Computed values

- Al(Me-amd)Cl adsorbed on Al/Cu-terminated θ-CuAl2(101), Me-amd: N,N'-dimethylacetamidinate: rev-vdW-DF2 C-C bond length within the adsorbate 1.49 Å, Al-Cl bond length within the adsorbate 2.14 Å
- adsorbed CH3CH2CH3 on the Al/Cu-terminated (001) facet of the η2 phase of CuAl (lattice parameters a > c > b): rev-vdW-DF2 C-C bond length within the adsorbate 1.53 Å